First-principles data

- AgB₂CuS₄ (I-4), (100) biaxial strain, ε∥ = +2.4%, ε⊥ = 0: r2SCAN+D4 strain energy 12.59 meV per atom, mean in-plane stress σ∥ (positive = tensile) 5.329 GPa
- Hf2ZrSSe5 (Cm), -1% biaxial strain in the (001) plane: MACE-MPA-0+D3(BJ) (machine-learned potential) strain energy 2.032 meV per atom, mean in-plane stress σ∥ (positive = tensile) -1.414 GPa
- ordered ZnS₀.₅Se₀.₅ (P-4m2), +1.6% biaxial strain parallel to (001): GGA-PBEsol strain energy 2.746 meV per atom, mean in-plane stress σ∥ (positive = tensile) 1.308 GPa
- ordered Mg₀.₄Cd₀.₆Se (I-4m2), +0.5% biaxial strain parallel to (001): r²SCAN strain energy 0.193 meV per atom, mean in-plane stress σ∥ (positive = tensile) 0.218 GPa
- beta-cristobalite O₂Si (I-42d), uniaxial [100] strain of +2%: Tersoff (force field) strain energy 1.500 meV per atom, σ (uniaxial, tension positive) 1.541 GPa
- intermetallic PdPtAgGa (I4/mmm), (001) biaxial strain, ε∥ = +2%, ε⊥ = 0: MACE-MPA-0 (machine-learned potential) strain energy 9.460 meV per atom, mean in-plane stress σ∥ (positive = tensile) 4.535 GPa
- ordered In₀.₆Ga₀.₄P₀.₈Sb₀.₂ (R3m), +0.8% biaxial strain parallel to (0001): r2SCAN+D4 strain energy 1.372 meV per atom, mean in-plane stress σ∥ (positive = tensile) 1.088 GPa
- 2H-CSi (P6₃mc), uniaxial [1-100] strain of -0.8%: EDIP (force field) strain energy 0.804 meV per atom, σ (uniaxial, tension positive) -3.110 GPa
- barium gallium aluminum selenide BaGaAlSe₄ (P4/nbm), +0.75% biaxial strain parallel to (001): rVV10 strain energy 0.613 meV per atom, mean in-plane stress σ∥ (positive = tensile) 0.431 GPa
- Ga₃Ge₃S₂Sb₃Se (P31m), +2% axial strain along [11-20] at fixed cross-section: rVV10 strain energy 2.668 meV per atom, σ (uniaxial, tension positive) 1.542 GPa
- chalcopyrite N₂SiZn, (001) biaxial strain, ε∥ = +2.4%, ε⊥ = 0: GGA-PBEsol strain energy 15.80 meV per atom, mean in-plane stress σ∥ (positive = tensile) 9.966 GPa
- cubic BaF₂ (Fm-3m), +1.6% biaxial strain parallel to (110): PET-OMat-S (machine-learned potential) strain energy 2.909 meV per atom, mean in-plane stress σ∥ (positive = tensile) 1.393 GPa